Crystal	System	Functional	Remark	Result
vapor-phase ligand metathesis of TaHCl₄ with SiH₄ giving TaH₂Cl₃ and SiH₃Cl	-	r2SCAN-D4//ωB97X-D3(BJ)	not checked against measurements	298 K reaction enthalpy 64.3 kJ mol⁻¹
bilayer of GaSe-type Ga2SSe (Se-Ga-Ga-S from the bottom) on PtSe2 with its upper layer shifted 7/12 of the cell's long diagonal from AbC CbbC stacking	bottom-to-top lettering, capital letters mark anions, one common strained lattice for all layers, AbC AccA registry at 1/3	r2SCAN+rVV10	not checked against measurements	energy relative to AbC AccA stacking 5.99 meV per unit cell; d_int (distance between the layers' facing atomic planes) 3.272 angstrom; out-of-plane potential difference (top minus bottom, in vacuum) -103.9 mV
(001) face of silicon (2×1 structure, rest of the surface covered with H)	band of the Ge-N stretch of NH2 bonded to Ge (mixed with the wag of NH2 bonded to Ge; one mode per cell) at the reacting site after the step NH3(g) → NH2* + H* (at the two atoms of one dimer (bare Ge and bare Ge)), 2.4 nm² supercell	rev-vdW-DF2	the product may have lower forms	harmonic wavenumber 646 1/cm
clean (0001) surface of ruthenium	band of the antisymmetric deformation of CH3 bonded to Ru and Si (mixed with the antisymmetric deformation of CH3 bonded to Si; the higher in wavenumber of 2 such; 2 modes per cell) at the reacting site after the step SiHMe3 → SiMe3* + H*, 1.0 nm² supercell	rev-vdW-DF2	not checked against measurements; the product may have lower forms	infrared intensity per cell for polarization perpendicular to the surface 0.4 km/mol